Computed values

Formula & Symmetry & System & Method & Average volume per atom [Å³/atom] \\
\hline
YScSi2O7 & C2 & C2 order with 100% unlike pairs & MACE-MPA-0 (machine-learned potential) & 12.5 \\